DFT results

Within RPBE, the (1 0 0) surface plane of neodymium selenide (NdSe2) (No. 14) is found to have a RPBE ΔE_ads(*C) of 5.37 eV.
yttrium zirconium nitride (YZr2N3) (No. 139) was studied in RPBE, where its RPBE ΔE_ads(*C) equals 2.58 eV.
Within RPBE, the intermetallic Mn4Fe3Al (10-11) surface (No. 166) (slab: large) is found to have a RPBE ΔE_ads(*C) of 1.06 eV, a RPBE ΔE_ads(*O) of -1.09 eV and a ΔE_C* − ΔE_O* (RPBE) of 2.15 eV.
Within RPBE, the Cu8GeS6 (1 1 0) surface (No. 31) (remark: relaxed again to a b axis 13% longer than its try's) is found to have a RPBE ΔE_ads(*C) of 3.88 eV.
Within RPBE, the intermetallic La2Cu7Ga3 (0 0 1) surface (No. 10) is found to have a RPBE ΔE_ads(*C) of 2.68 eV.
the CsCl-type CoBe (1 0 0) surface was studied in RPBE, where its RPBE ΔE_ads(*C) equals 0.61 eV.